Task: estimate the PET-OMat-S (machine-learned potential) result for ThZn4C4 (space group I4/m) (remark: doubtful: the cell is unstable against strain in DFT).
Answer: second-order elastic constant C11 173.8 GPa, second-order elastic constant C12 113.7 GPa, second-order elastic constant C13 73.12 GPa, second-order elastic constant C33 269.2 GPa and second-order elastic constant C44 25.56 GPa

Task: estimate the DFT (PBEsol) result for KNa2CuO2 (space group No. 107).
Answer: second-order elastic constant C11 76.35 GPa, second-order elastic constant C12 14.17 GPa, second-order elastic constant C13 35.06 GPa, second-order elastic constant C33 51.38 GPa and second-order elastic constant C44 -0.74 GPa

Q: What does MACE-MPA-0 (machine-learned potential) give for Cd6RuPtC2 (space group No. 123)?
A: The second-order elastic constant C11 is 128.3 GPa, the second-order elastic constant C12 is 75.33 GPa, the second-order elastic constant C13 is 59.92 GPa, the second-order elastic constant C33 is 137.9 GPa and the second-order elastic constant C44 is -10.42 GPa.

Task: estimate the SevenNet-0 (machine-learned potential) result for Ca2H3PO6 (space group No. 189) (remark: doubtful: the cell is unstable against strain in DFT).
Answer: second-order elastic constant C11 101.7 GPa, second-order elastic constant C12 63.69 GPa, second-order elastic constant C13 28.35 GPa, second-order elastic constant C33 99.57 GPa and second-order elastic constant C44 0.14 GPa

Q: What does PET-OMat-S (machine-learned potential) give for MgPbBi2 (space group No. 123)?
A: The second-order elastic constant C11 is 39.50 GPa, the second-order elastic constant C12 is 46.71 GPa, the second-order elastic constant C13 is 33.83 GPa, the second-order elastic constant C33 is 63.10 GPa and the second-order elastic constant C44 is 9.28 GPa.

Q: What does DFT-LDA give for Na2O (space group No. 224) (in the unit cell of Ag2O)?
A: The second-order elastic constant C11 is 53.21 GPa, the second-order elastic constant C12 is 76.47 GPa and the second-order elastic constant C44 is 6.13 GPa.

Task: estimate the DFT (PBEsol) result for GaBAsSb (space group No. 156) (remark: doubtful: the cell is unstable against strain in DFT).
Answer: second-order elastic constant C11 128.1 GPa, second-order elastic constant C12 61.35 GPa, second-order elastic constant C13 39.73 GPa, second-order elastic constant C33 101.6 GPa and second-order elastic constant C44 -17.16 GPa

Q: What does PET-OMat-S (machine-learned potential) give for LiScAuSn (space group No. 216)?
A: The second-order elastic constant C11 is 69.28 GPa, the second-order elastic constant C12 is 77.67 GPa and the second-order elastic constant C44 is 40.32 GPa.

Task: estimate the PET-OMat-S (machine-learned potential) result for Na2PtO6 (space group R-3).
Answer: second-order elastic constant C11 66.76 GPa, second-order elastic constant C12 48.62 GPa, second-order elastic constant C13 61.63 GPa, second-order elastic constant C33 132.6 GPa and second-order elastic constant C44 20.42 GPa

Task: estimate the PET-OMat-S (machine-learned potential) result for InBN2 (space group No. 156) (remark: doubtful: the cell is unstable against strain in DFT).
Answer: second-order elastic constant C11 -87.32 GPa, second-order elastic constant C12 412.1 GPa, second-order elastic constant C13 101.5 GPa, second-order elastic constant C33 491.1 GPa and second-order elastic constant C44 43.48 GPa

Task: estimate the MACE-MPA-0 (machine-learned potential) result for MgHfO3 (space group R3m).
Answer: second-order elastic constant C11 203.4 GPa, second-order elastic constant C12 118.1 GPa, second-order elastic constant C13 64.80 GPa, second-order elastic constant C33 174.8 GPa and second-order elastic constant C44 -30.65 GPa

Q: What does PET-OMAD-S (machine-learned potential) give for Sn3Zn2CdS3Se3 (space group P31m)?
A: The second-order elastic constant C11 is 53.50 GPa, the second-order elastic constant C12 is 26.25 GPa, the second-order elastic constant C13 is 25.76 GPa, the second-order elastic constant C33 is 61.84 GPa and the second-order elastic constant C44 is -20.01 GPa.

Task: estimate the MACE-MPA-0 (machine-learned potential) result for LaAgOSe (space group No. 156) (remark: doubtful).
Answer: second-order elastic constant C11 93.68 GPa, second-order elastic constant C12 127.5 GPa, second-order elastic constant C13 17.07 GPa, second-order elastic constant C33 111.0 GPa and second-order elastic constant C44 6.61 GPa

Task: estimate the MACE-MPA-0 (machine-learned potential) result for Cs3NiF5 (space group No. 127).
Answer: second-order elastic constant C11 23.95 GPa, second-order elastic constant C12 11.43 GPa, second-order elastic constant C13 10.22 GPa, second-order elastic constant C33 13.92 GPa and second-order elastic constant C44 -2.36 GPa

Q: What does PET-OMat-S (machine-learned potential) give for KCuVN2 (space group No. 115)?
A: The second-order elastic constant C11 is 160.1 GPa, the second-order elastic constant C12 is 75.69 GPa, the second-order elastic constant C13 is 24.22 GPa, the second-order elastic constant C33 is 114.2 GPa and the second-order elastic constant C44 is -4.37 GPa.

Q: What does PET-OMAD-S (machine-learned potential) give for Na (space group No. 139)?
A: The second-order elastic constant C11 is 8.30 GPa, the second-order elastic constant C12 is 8.01 GPa, the second-order elastic constant C13 is 7.75 GPa, the second-order elastic constant C33 is 8.70 GPa and the second-order elastic constant C44 is 6.04 GPa.